Computed values

DD-PBE0 on HSE06 geometries predicts that Nb_Hf–V_O in monoclinic hafnium oxide (charge -3, spin 1, on the O site with 3 Hf at a mean 2.08 Å, about C1 symmetry, nucleus: Hf with 6 O at 2.11 to 2.46 Å and 1 Nb at 2.78 Å, 2.78 Å from the atom with the most spin) (remark: the ground state is unsure) has a net spin on the atom (in its Voronoi cell) of 0.058 electrons.

r2SCAN on HSE06 geometries predicts that C_O–Sc_Hf in ordered Hf₀.₅Zr₀.₅O₂ [Pc] (polar orthorhombic phase, Hf and Zr in alternate (001) planes, charge +2, spin 1/2, on the O site with 1 Hf and 2 Zr at a mean 2.11 Å, about C1 symmetry, nucleus: Zr with 7 O at 2.09 to 2.26 Å, 3.21 Å from the atom with the most spin) has a net spin on the atom (in its Voronoi cell) of 0.010 electrons.

r2SCAN on HSE06 geometries gives Sr on Zr's site next to Ta on Zr's site in monoclinic ZrO2 [P21/c] (charge -2, spin 1/2, about C1 symmetry, nucleus: Ta with 7 O at 1.95 to 2.27 Å, part of the defect and with the most spin) a net spin on the atom (in its Voronoi cell) of 0.573 electrons.

HSE06 hybrid DFT gives the point defect Os_Si in 4H-silicon carbide (4H polytype, charge -1, spin 1/2, on the hexagonal site of Si, about Cs symmetry, nucleus: Os with 4 C at 2.00 to 2.06 Å, part of the defect and with the most spin) a net spin on the atom (in its Voronoi cell) of 0.378 electrons, a net s spin on the atom (in its PAW sphere) of 0.020 electrons, a net p spin on the atom (in its PAW sphere) of 0.017 electrons and a net d spin on the atom (in its PAW sphere) of 0.267 electrons.

r2SCAN on HSE06 geometries predicts that the point defect C_O in monoclinic gallium oxide (charge -1, spin 1/2, on the O site with 3 Ga at a mean 1.87 Å, about Cs symmetry, nucleus: C with 3 Ga at 1.87 to 1.90 Å, part of the defect and with the most spin) has a net spin on the atom (in its Voronoi cell) of 0.810 electrons.

HSE06 hybrid DFT predicts that the point defect Re_Al in alpha-alumina [R3̄c] (charge +2, spin 1, about C1 symmetry, nucleus: Re with 6 O at 1.88 to 2.00 Å, part of the defect and with the most spin) has a net spin on the atom (in its Voronoi cell) of 1.463 electrons, a net s spin on the atom (in its PAW sphere) of 0.014 electrons, a net p spin on the atom (in its PAW sphere) of 0.015 electrons and a net d spin on the atom (in its PAW sphere) of 1.530 electrons.

DD-PBE0 on HSE06 geometries predicts that Ge_La–Si_La in hexagonal lanthanum oxide [P3̄m1] (charge -1, spin 1/2, about C1 symmetry, nucleus: La with 7 O at 2.39 to 2.88 Å, 3.48 Å from the atom with the most spin) (remark: this charge is never the stable one) has a net spin on the atom (in its Voronoi cell) of 0.079 electrons.

HSE06 hybrid DFT gives Cd_In–Cd_In in zinc-blende indium phosphide [F4̄3m] (charge -1, spin 1/2, about C2v symmetry, nucleus: In with 4 P at 2.52 to 2.57 Å, 2.52 Å from the atom with the most spin, mean of 2 alike) (remark: probably depends on the cell's size) a net spin on the atom (in its Voronoi cell) of -0.004 electrons, a net s spin on the atom (in its PAW sphere) of -0.003 electrons, a net p spin on the atom (in its PAW sphere) of -0.008 electrons and a net d spin on the atom (in its PAW sphere) of 0.007 electrons.